Computed values

[r2SCAN+rVV10] a single Ir adatom on Ir(111) with Au in a quarter of its top layer (remark: the added element's arrangement is assumed): distance to the nearest Ir atom (at its lowest site) = 2.44 Å, height above the clean surface's outermost atom (at its lowest site) = 1.49 Å, Bader charge (at its lowest site) = -0.06 e, magnitude of its Hirshfeld spin moment (at its lowest site) = 0.65 μB